Calculated properties

* a C dangling bond (backed by three Si) near the interface of SiO2 on the polar faces of 4H-SiC (model 2), 0.8 Å into the 4H-SiC from interface 2, the C face, (000-1), of 4H-SiC against SiO2, total charge 0, reaction: C• + H2 → C-H + H: r2SCAN+rVV10 (remark: one path at one site in one model; the start is hardly a minimum; the same calculation in HSE06 missed its lab check) energy of the initial state relative to the neutral dangling bond alone and H2 in the gas 0.77 eV
* dangling bond on an N atom bonded to two Si, near Si3N4/polar-GaN interfaces, 3.3 Å into the amorphous Si3N4 from interface 1, the Ga face, (0001), of GaN against Si3N4, total charge 0, reaction: N• + H2 → N-H + H: LC-ωPBE (remark: one path at one site in one model; not checked against measurements) energy of the initial state relative to the neutral dangling bond alone and H2 in the gas 0.49 eV, energy of the transition state relative to the neutral dangling bond alone and H2 in the gas 0.82 eV, energy of the final state relative to the neutral dangling bond alone and H2 in the gas -0.21 eV, reaction energy from separated reactants to separated products -0.40 eV